Cs2RbHg2Br7 (space group I4/mmm) | r2SCAN+rVV10 | theoretical spin-orbit-corrected direct band-gap energy: 1.07 eV
CaYPd2Si4 (space group Amm2) | r²SCAN | mean ε2 over 800–2500 nm (interband only, no Drude term): 25
Sr$_{2}$GaMoO$_{6}$ (space group P2$_{1}$/c) | r2SCAN+U | V$_{zz}$(Sr): 2.42 ×10²¹ V/m² | EFG asymmetry (Sr): 0.73 | magnitude of C$_{Q}$(Sr): 17.8 MHz | highest NQR transition frequency for Sr: 2.84 MHz | V$_{zz}$(Ga): 4.68 ×10²¹ V/m² | EFG asymmetry (Ga): 0.31
HfPd$_{3}$In$_{2}$ (space group Cmmm) | r²SCAN | hafnium 5d density of states at the Fermi energy per eV per hafnium atom: 0.59 | palladium 4d density of states at the Fermi energy per eV per palladium atom: 0.14 | indium 5s density of states at the Fermi energy per eV per indium atom: 0.052 | indium 5p density of states at the Fermi energy per eV per indium atom: 0.23
Cr$_{5}$Al (space group Cmmm) | r²SCAN | largest spin magnetic moment in an atom-centered sphere: 2.58 Bohr magnetons
ZrRh$_{4}$Zn$_{2}$Si (space group P4/mmm) | r²SCAN | interband contribution to ε$_{2}$ at 0.5 eV: 13 | interband contribution to ε$_{2}$ at 0.75 eV: 43 | interband contribution to ε$_{2}$ at 1 eV: 31 | interband contribution to ε$_{2}$ at 1.25 eV: 25 | interband contribution to ε$_{2}$ at 1.5 eV: 24 | interband contribution to ε$_{2}$ at 2 eV: 22
La$_{2}$WO$_{6}$ (space group C2/c) | r2SCAN+SOC | r2SCAN+SOC band gap: 3.37 eV
NbRuRhAu (space group Pmmm) | r²SCAN (remark: metallic, and in good metals electrons carry most of the heat) | ratio of bulk modulus to shear modulus: 2.05 | longitudinal sound velocity v$_{L}$: 5.52 km s⁻¹ | transverse elastic wave velocity v$_{t}$: 3.00 km s⁻¹ | mean acoustic wave velocity: 3.35 km s⁻¹ | Debye temperature (Θ$_{D}$): 402 K | theoretical minimum κ$_{L}$: 1.0 W/m-K